First-principles data

Within DFT-r2SCAN, bismuth oxysulphide (space group I4/mmm, #139) is found to have a mean Bader charge (Bi) of 1.81 e, a mean Bader charge (O) of -1.24 e and a mean Bader charge (S) of -1.15 e.

Cs$_{2}$Mn(SeO$_{4}$)$_{2}$·6H$_{2}$O (space group P2$_{1}$/c, #14) was studied in r2SCAN+U, where its bulk modulus equals 23 GPa.